Calculated properties

| crystal | space group | system | theory | remark | isotropic ²⁹Si hyperfine coupling a [MHz] | axial ²⁹Si hyperfine coupling b (A∥ = a + 2b) [MHz] |
|---|---|---|---|---|---|---|
| diamond cubic Si | Fd-3m | interstitial vanadium, charge +2, spin 3/2, about Td symmetry, nucleus: Si with 4 Si at 2.34 to 2.35 Å, 4.82 Å from the atom with the most spin, mean of 4 alike | r²SCAN on HSE06 geometries | the isotropic part lacks core polarization | -7.90 | -0.94 |
| alpha-quartz SiO2 | P3221 | B on Si's site next to N on O's site, charge -1, spin 1/2, about C1 symmetry, nucleus: Si with 4 O at 1.58 to 1.63 Å, 3.71 Å from the atom with the most spin | HSE06 | the isotropic part lacks core polarization | -2.51 | -0.54 |